{"compound": "a-HfO₂ with 6.7 surface OH sites per nm²", "system": "band of the rock of CH3 bonded to Si (the highest in wavenumber of 3 such; 3 modes per cell) at the reacting site after the step O-H* + SiMe3(NMe2) → O-SiMe3* + HNMe2, lateral cell size 1.2 nm²", "method": "r²SCAN+rVV10", "remark": "not checked against measurements; one small patch, and a learned potential made the glass; the product may have lower forms", "per-cell infrared absorption intensity for light polarized normal to the surface [km/mol]": 38}